Calculated properties

rev-vdW-DF2 run on LaBi2O4Br (P4/mmm), constrained to the YBi2O4Br lattice finished: calculated direct band gap = 1.706 eV
GW (G₀W₀@r²SCAN) run on CuHg2ScSe4 (I-4), on the lattice of CuHg2AlSe4 finished: calculated direct band gap = 1.266 eV
optB86b-vdW run on GaAl3As2PSb (Pm) finished: calculated direct band gap = 0.187 eV
QSGW run on Sc2O2S (P-3m1), uniaxial strain ε = -1.5% along [0001] finished: calculated direct band gap = 4.819 eV
DFT (LDA) run on InAl3Se4 (P63mc) finished: calculated direct band gap = 1.432 eV
hybrid DFT (HSE06) run on HgZn5Te6 (P3m1) finished: calculated direct band gap = 1.353 eV
hybrid DFT (HSE06) run on Zn2STe (P-4m2) finished: calculated direct band gap = 1.873 eV
rMGGAC run on Cs2SiCl5Br (I4mm), constrained to the Cs2GeCl5Br lattice finished: calculated direct band gap = 3.910 eV